Calculated properties

With r²SCAN, we obtain for rhombohedral MgAlAsSe (R3m) (remark: doubtful) a mean electron effective mass of 0.15 electron masses.
Calculations on orthorhombic CH4N2O (Pnma) with HSE06+D3 yield a mean electron effective mass of 1.02 electron masses.
Calculations on orthorhombic AlGaS2Se (Cmc2_1) with rev-vdW-DF2 yield a mean electron effective mass of 0.41 electron masses.
With PBEsol, we obtain for monoclinic Sr2GeO2S2 (C2/m) (remark: doubtful) a mean electron effective mass of 0.66 electron masses.
Calculations on trigonal Rb3Cl2Br (P-3m1) with PBEsol yield a mean electron effective mass of 0.40 electron masses.
With r²SCAN, we obtain for orthorhombic Mg2Cd2S3Se (Pmm2) a mean electron effective mass of 0.21 electron masses.
Calculations on rhombohedral BaPbF6 (R-3) with r²SCAN+D3(BJ) yield a mean electron effective mass of 0.81 electron masses.
With r²SCAN, we obtain for BaPbSn2O6 (Amm2) (-0.5% biaxial strain in the (001) plane) a mean electron effective mass of 0.27 electron masses.
Calculations on hexagonal BaGe3O4 (P-62c) (lattice parameters set to BaSn3O4 values) with PBEsol yield a mean electron effective mass of 0.41 electron masses.
With vdW-DF-C09, we obtain for monoclinic C18H14N2S4 (P2_1/c) (biaxial ε_∥ = -1%, (100) plane) (remark: doubtful) a mean electron effective mass of 2.89 electron masses.
Calculations on monoclinic Al2Ti2O7 (C2/c) (pressure: 6 GPa) with PBEsol yield a mean electron effective mass of 2.17 electron masses.
Calculations on monoclinic C12H4Cl4S4 (P2_1/c) (pressure: 3 GPa) with r²SCAN+D3(BJ) (remark: doubtful) yield a mean electron effective mass of 7.11 electron masses.